First-principles data

According to r²SCAN+rVV10, CrP2N5 in P-1, No. 2 has a net magnetization of 0.00 Bohr magnetons per atom.

At the r²SCAN+rVV10 level, Ag2Zn3SiAs4 in I41/a shows an energy above the convex hull of competing phases of 198 meV per atom.

According to r2SCAN, BaYZrPdAu in I4mm has a volume per atom of 25.6 Å³/atom.

At the r2SCAN level, LiAt in Fm-3m, No. 225 shows a shear modulus of elasticity of 12 GPa and an E-modulus of 29 GPa.

At the r2SCAN level, Y2Co2Ru in C2/c shows a net magnetization of 0.00 Bohr magnetons per atom.

According to HSE06, the lithium zinc scandium nitride LiZnScN2 in P3m1, No. 156 has a theoretical direct gap Eg^dir of 3.45 eV.

According to r²SCAN+rVV10, the lanthanum nickel tin sulfide La2NiSnS6 in C2/m, No. 12 has a formation energy per atom of -1.42 eV/atom.

According to r2SCAN, the tantalum molybdenum nitride Ta2MoN in P2_1/m, No. 11 has a theoretical density of 14.00 g cm⁻³, an energy above the convex hull of competing phases of 87 meV per atom, an E_coh of 7.29 eV/atom and a density of states at the Fermi level of 0.41 per eV per atom.

According to r2SCAN, the barium gallium oxide BaGa12O19 in P6_3mc, No. 186 has a theoretical bandgap of 3.00 eV.

At the PBEsol+DMFT at 600 K with a fixed double counting level, Li2Sc4HfV2N8 in P3m1, No. 156 (double counting: fixed, bands: pbesol, kelvin: 600) shows a magnetic-ion contribution to the states at the poorer edge of the DMFT gap (0 if there is no gap or a wide band sets it) of 0.00 %.

At the r²SCAN+U level, CaTiP2O6 in P21 shows a theoretical density of 3.06 g cm⁻³ and an energy above the convex hull of competing phases of 86 meV per atom.

According to G₀W₀@r²SCAN (with r²SCAN's spin-orbit coupling added), Ag2SnTe2S in Cmc2_1, No. 36 has a smallest direct bandgap in single-shot GW (G₀W₀) with spin–orbit effects of 0.45 eV and a smallest vertical gap minus band gap by single-shot GW including spin-orbit effects of 0.00 eV.

According to HSE06, the sodium scandium hafnium sulfide Na5ScHf2S8 in C2/m, No. 12 has a volume per atom of 20.5 Å³/atom.

At the diffusion Monte Carlo on cohesion (with LDA's fixed nodes, against r²SCAN) level, SiBr4 in Pbcn, No. 60 shows a DMC correction to the cohesive energy of 0.10 eV/atom.

At the r2SCAN level, NbFeSi in Pnma shows a formation energy per atom of -0.56 eV/atom.

At the r²SCAN+U level, ordered Ga0.5Al1.5O3 in P321, No. 150 shows a theoretical density of 4.64 g cm⁻³.